| Compound | Case | Method | Remark | Result |
|---|---|---|---|---|
| gas-phase reaction GeF3Cl → GeF3 + Cl | - | a collision-limit estimate on PBE0-D3(BJ) | not checked against measurements | log10 of an upper bound on the high-pressure rate constant in s⁻¹ at 200 °C -25.3; log10 of an upper bound on the high-pressure rate constant in s⁻¹ at 300 °C -17.9; log10 of an upper bound on the high-pressure rate constant in s⁻¹ at 400 °C -12.8 |
| gas-phase reaction Si(OMe)3(Me-amd) → Si(OMe)2(Me-amd) + OMe | Me-amd: N,N'-dimethylacetamidinato | a collision-limit estimate on ωB97M(2)//PBE0-D3(BJ) | not checked against measurements | log10 of an upper bound on the high-pressure rate constant in s⁻¹ at 200 °C -31.6; log10 of an upper bound on the high-pressure rate constant in s⁻¹ at 300 °C -22.7; log10 of an upper bound on the high-pressure rate constant in s⁻¹ at 400 °C -16.4 |
| gas-phase reaction InMe3(OH2) → InMe3 + H2O | - | a collision-limit estimate on ωB97M-V//PBE0-D3(BJ) | not checked against measurements | log10 of an upper bound on the high-pressure rate constant in s⁻¹ at 200 °C 12.0; log10 of an upper bound on the high-pressure rate constant in s⁻¹ at 300 °C 12.7 |
| the gas-phase reaction B(hmds)3 → B(hmds)2 + hmds | hmds: bis(trimethylsilyl)amido | a collision-limit estimate on r2SCAN-D4//PBE0-D3(BJ) | not checked against measurements | log10 of an upper bound on the high-pressure rate constant in s⁻¹ at 200 °C -18.0; log10 of an upper bound on the high-pressure rate constant in s⁻¹ at 300 °C -10.5; log10 of an upper bound on the high-pressure rate constant in s⁻¹ at 400 °C -5.2 |
| gas-phase reaction Ta(NEt)(OMe)3 → Ta(NEt)(OMe)2 + OMe | - | a collision-limit estimate on ωB97M(2)//PBE0-D3(BJ) | not checked against measurements | log10 of an upper bound on the high-pressure rate constant in s⁻¹ at 200 °C -32.5; log10 of an upper bound on the high-pressure rate constant in s⁻¹ at 300 °C -23.4; log10 of an upper bound on the high-pressure rate constant in s⁻¹ at 400 °C -17.0 |
| gas-phase reaction TeF2 → TeF + F | - | a collision-limit estimate on ωB97M(2)//PBE0-D3(BJ) | not checked against measurements; spin-orbit coupling is treated only roughly | log10 of an upper bound on the high-pressure rate constant in s⁻¹ at 200 °C -23.3; log10 of an upper bound on the high-pressure rate constant in s⁻¹ at 300 °C -16.4; log10 of an upper bound on the high-pressure rate constant in s⁻¹ at 400 °C -11.6 |
| the gas-phase reaction AsF3 → AsF2 + F | - | a collision-limit estimate on ωB97M-V//PBE0-D3(BJ) | not checked against measurements | log10 of an upper bound on the high-pressure rate constant in s⁻¹ at 200 °C -35.7; log10 of an upper bound on the high-pressure rate constant in s⁻¹ at 300 °C -26.4; log10 of an upper bound on the high-pressure rate constant in s⁻¹ at 400 °C -19.9 |
| the gas-phase reaction La(acnac)3 → La(acnac)2 + acnac | acnac: 4-methylamino-3-penten-2-onato | a collision-limit estimate on ωB97M-V//PBE0-D3(BJ) | not checked against measurements; the functionals disagree widely | log10 of an upper bound on the high-pressure rate constant in s⁻¹ at 200 °C -33.9; log10 of an upper bound on the high-pressure rate constant in s⁻¹ at 300 °C -24.3; log10 of an upper bound on the high-pressure rate constant in s⁻¹ at 400 °C -17.6 |